| Formula | Symmetry | Case | Theory | Result |
|---|---|---|---|---|
| Ta4Ru3Al | P4/mmm | - | v2-sregTM | N(E) within ~0.2 eV of EF 0.875 states/eV per atom |
| cubic indium iron fluoride (InFeF3) | Pm-3m, No. 221 | Pb substituting for In, 1 out of 8 | LDA | N(E) within ~0.4 eV of EF 0.724 states/eV per atom; DOS spin polarization near EF -99.42 %; total magnetic moment per cell 31 μ_B; maximum site-projected spin moment 3.547 μ_B |